[optPBE-vdW] hcp Ru, As substitutional (As_Ru), 1 in 36: density of states N(E) averaged over approximately E_F ± 0.4 eV = 0.865 states/eV per atom
[PBEsol] magnesium silicide (Mg₁₅Si) (P-6m2, #187), neutral native Si interstitial (Siᵢ), 48-atom cell: density of states N(E) averaged over approximately E_F ± 0.4 eV = 0.406 states/eV per atom